First-principles data

[HSE06] SnNbMoO6 (space group P42nm, No. 102): theoretical energy gap = 1.7 eV
[r2SCAN+rVV10 shifted to the HSE06 gap] FeGeOTe (space group Pbcm, No. 57): real part of the refractive index for E ∥ a at 589 nm = 3.41, real part of the refractive index for E ∥ b at 589 nm = 6.22, refractive index nc at 589 nm = 6.67
[r2SCAN+rVV10] C18H20CuN4O6 (space group P-1, No. 2): NV (300 K) = 3.2e+20 cm⁻³, E(VB) − E(VB−1) in the spin channel of the valence-band maximum = 0.53 eV, energy distance to the opposite-spin VBM = 0.56 eV
[r²SCAN] K2(PF6)Br (space group C2/m, No. 12): volume = 18 Å3/atom
[r2SCAN+rVV10] C36H12F4N4 (space group P-1): splitting of the top two valence bands = 0.03 eV
[r2SCAN+U] La2FeSnO6 (space group R-3, No. 148): formation energy per atom = -2.8 eV per atom
[r²SCAN] BaPtZnGe2 (space group I-4m2): average interband ε₂ between 800 and 2500 nm = 20
[r2SCAN+U] ZnFeF5 (space group P-1, No. 2): E(VB) − E(VB−1) in the spin channel of the valence-band maximum = 0.22 eV
[r²SCAN] Sc5HfN6 (space group C2/m, No. 12) (remark: metallic, and in good metals electrons carry most of the heat): bulk-to-shear modulus ratio = 1.27, longitudinal sound velocity vL = 8.82 km s⁻¹, speed of sound (transverse waves) = 5.47 km s⁻¹, average acoustic velocity = 6.03 km s⁻¹, Debye temperature = 798 K, amorphous limit of the lattice thermal conductivity = 2.2 W/m·K
[r²SCAN] Ni12Sn3As (space group P4/mmm): number of electrons in occupied 4s states per As atom = 1.7, band center ε_4s − EF of occupied As states = -12.71 eV, number of electrons in occupied 4p states per As atom = 3.7, band center ε_4p − EF of occupied As states = -5.81 eV
[r2SCAN+rVV10] Cs4RbK3I8 (space group R-3m): mean Bader basin volume V_Bader of Cs = 41.8 Å3, mean Bader basin volume V_Bader of Rb = 30.2 Å3, mean Bader basin volume V_Bader of K = 23.9 Å3, mean Bader basin volume V_Bader of I = 63.9 Å3
[r²SCAN] SrNiPdGe2 (space group I-4m2, No. 119): product of resistivity and electron mean free path along the least favourable axis = 13.6 ×10⁻¹⁶ Ω m²
[r2SCAN+rVV10] Nb3TeICl6 (space group P3m1, No. 156): pressure derivative of the band gap = 6.4 meV/GPa, theoretical hydrostatic deformation potential of the gap (dE_g/dlnV) = -0.13 eV, theoretical slope of the minimum direct gap vs. ln(V/V0) = -0.13 eV, incompressibility K = 19.6 GPa
[r²SCAN] Co5Ir (space group P-62m, No. 189): D(EF) = 0.74 per eV per atom
[r²SCAN] Fe3NiIr2 (space group Cmmm): net spin moment = 0.0 μ_B/atom
[r²SCAN] Fe3RhIr12 (space group P4/mmm): average Bader charge of Fe = 0.91 e, average Bader charge of Rh = 0.19 e, average Bader charge of Ir = -0.24 e